tetragonal At6 Cs2 Te1 (space group I4/mmm)
functional: PET-MAD-S 1.6 (machine-learned potential)
ΔHf: -1.01 eV/atom

tetragonal Fe1 Ir1 Sc4 (space group P4/mmm)
functional: LDA
remark: doubtful: it includes the strain energy of another functional's geometry
ΔHf: -0.42 eV/atom

triclinic Cr2 N5 Nb2 V1 (space group P-1), chemically ordered, P-1
functional: PBEsol
remark: doubtful
ΔHf: -0.89 eV/atom

Be2Hg3S4Se (space group Imm2)
functional: PBEsol+D3(BJ)
remark: doubtful: it includes the strain energy of another functional's geometry
ΔHf: -0.47 eV/atom

AlBNAs (space group P3m1)
functional: r2SCAN
remark: doubtful: it includes the strain energy of another functional's geometry
ΔHf: -0.19 eV/atom

TaW6Al (space group P4/mmm)
functional: MACE-MPA-0 (machine-learned potential)
ΔHf: 0.03 eV/atom

FePdB2 (space group Imma), spins ferromagnetic
functional: r2SCAN
remark: doubtful: it includes the strain energy of another functional's geometry
ΔHf: 0.00 eV/atom

C40 TiSi2
functional: MS0
ΔHf: -0.35 eV/atom
measured: TiSi2 (Fddd): formation enthalpy = -42.9 kcal/mol (298 K)